DFT results

Calculations on nevskite (BiSe) [P-3m1] with r²SCAN+rVV10 yield a D_calc of 7.96 g/cc, a signed distance to the hull of all other phases (positive above) of 5 meV/atom, an atomization energy per atom of 2.98 eV/atom and a DOS at the Fermi level of 0.06 per eV per atom. Experiment gives it a density of 8.4 g/cm³ (hexagonal). With r²SCAN+rVV10, we obtain for AgIn3Te5 [R3] a D_calc of 5.87 g/cc, a signed distance to the hull of all other phases (positive above) of 32 meV/atom and an atomization energy per atom of 2.98 eV/atom. Calculations on Rb2TiF5 [P4/mmm] with r²SCAN+rVV10 yield a D_calc of 3.45 g/cc and an atomization energy per atom of 4.78 eV/atom. With DFT (r2SCAN), we obtain for Be2TiO4 [Cmmm] a D_calc of 3.71 g/cc, a signed distance to the hull of all other phases (positive above) of 160 meV/atom and an atomization energy per atom of 6.35 eV/atom. Calculations on Mg4IrPd [I422] with revTPSS yield a D_calc of 5.90 g/cc and a DOS at the Fermi level of 0.37 per eV per atom. With DFT (r2SCAN), we obtain for TiRu2Te [Fm-3m] a D_calc of 9.88 g/cc, an atomization energy per atom of 5.04 eV/atom and a DOS at the Fermi level of 0.363 per eV per atom. Calculations on Hg3As4O8 [P21/c] with r²SCAN+rVV10 yield a D_calc of 5.92 g/cc, a signed distance to the hull of all other phases (positive above) of 97 meV/atom and an atomization energy per atom of 3.45 eV/atom. With r²SCAN+rVV10, we obtain for La3SnO2 [I4/mmm] a D_calc of 6.69 g/cc, a signed distance to the hull of all other phases (positive above) of 14 meV/atom, an atomization energy per atom of 6.09 eV/atom and a DOS at the Fermi level of 0.35 per eV per atom.